When the F-decorated V_O near the interface between the (100) face of orthorhombic Hf0.5Zr0.5O2 and amorphous SiO2 (at a depth of 5.7 Å in amorphous SiO2 from interface 1) is calculated with HISS (remark: one site in one model; the same calculation in HSE06 missed its lab check), the (+1/0) charge transition level above the VBM of orthorhombic Hf0.5Zr0.5O2 is 4.72 eV and the (0/-1) charge transition level above the VBM of orthorhombic Hf0.5Zr0.5O2 is 6.05 eV.